Formula; System; Method; Remark; Result
O-vacancy–2H complex near the interface of an orthorhombic Hf0.5Zr0.5O2(100) layer on amorphous Al2O3; at a depth of 0.7 Å in amorphous Al2O3 from interface 1; r²SCAN; "one site in one model; the passivant doesn't stay bonded at the defect; the same calculation in HSE06 missed its lab check"; (+4/+2) charge transition level above the VBM of orthorhombic Hf0.5Zr0.5O2 1.80 eV
CH3CNC(CH2)CH2* → CH2C(CH2)NCCH2* + H* on Co/Si-terminated CoSi2(110); -; harmonic transition-state theory on optB88-vdW//rev-vdW-DF2; the same calculation in rev-vdW-DF2 missed its lab check on barriers; lg(k_rev/s⁻¹) at 300 °C, site-normalised, unit coverages 9.1
a-In2O3; O atom (neighbours In at 2.05 Å (which has 6 O), In at 2.13 Å (6 O), In at 2.14 Å (6 O)), quenched sample no. 6, free of defects, convolved with a 1 eV broadening function, energies calibrated on the observed peak of ZnO; LAK with a full core hole on r2SCAN geometries; "not checked against measurements; a learned potential made the glass"; "O K-edge XANES peak height (absolute cross section, peak 1 of 3) 0.81 Mb; O K-edge XAS intensity at the top of peak 2 of 3 (as a cross section) 0.90 Mb; O K-edge XAS peak height (absolute cross section, 3rd of 3 peaks) 0.70 Mb"
reaction Ru(acac)2(CO)2* → Ru(CH3C(O)CHC(CH2)O)(acac)(CO)2* + H* on Ru(10-15); acac: acetylacetonate; harmonic transition-state theory on rev-vdW-DF2; "this method missed its lab check on barriers; the barrier may be far too high, as the path may not begin at the reactant's lowest pose"; "log10(kf/s⁻¹) at 200 °C 8.6; log10(kf/s⁻¹) at 300 °C 9.2; log10(kf/s⁻¹) at 400 °C 9.7"
gas-phase reaction Mo(MeCp)(CO)2(NO) + Si(NH2)4 → Mo(NHSi(NH2)3)(CO)2(NO) + MeCpH; "second reactant: a molecular model of an amino group; surface modeled: silicon nitride; MeCpH: 1-methylcyclopentadiene"; ωB97X-D3(BJ) (ωB97X-V for some structures); another of the model's groups binds in the highest saddle, which may lie too low; "ΔS‡(298 K, 1 bar) relative to separated reactants on the singlet surface -189.2 J/(mol K); vibrational zero-point component of Δ‡H on the singlet PES referenced to the separated reactants -10.3 kJ/mol"
net deposition reaction of TiSi2(s) from Ti(N(CH3)2)4(g) and 2 SiH4(g), releasing 2 HN(CH3)2(g), 2 CH3NCH2(g) and 4 H2(g); -; optB88-vdW//rev-vdW-DF2; this method missed its lab check, putting depositions too far uphill; "ΔE_elec of reaction 2.71 eV; free energy change of the reaction at 200 °C, 1 bar of each gas -0.60 eV; free energy change of the reaction at 300 °C, 1 bar of each gas -1.23 eV; free energy change of the reaction at 400 °C, 1 bar of each gas -1.87 eV"
V_O–H pair near the SiO2/GaN heterointerface on the polar faces; 5.8 Å into amorphous SiO2 from interface 1 (Ga face, (0001), of GaN); HISS; "one site in one model; a metastable level in HSE06; the same calculation in HSE06 missed its lab check"; "thermodynamic charge-state transition energy (+1/0) from the valence band top of GaN 3.76 eV; thermodynamic charge-state transition energy (0/-1) from the valence band top of GaN 3.02 eV"
amorphous indium zinc oxide with an atomic In:Zn ratio of 2:1; O atom (bonded to 3 In and 1 Zn at 1.89 to 2.33 Å), no defects, quench #3; r²SCAN; "such values missed their lab check; a learned potential made the glass"; "¹⁷O quadrupole coupling C_Q (eQV_zz/h) 1.47 MHz; asymmetry parameter of the nuclear quadrupole interaction 0.84"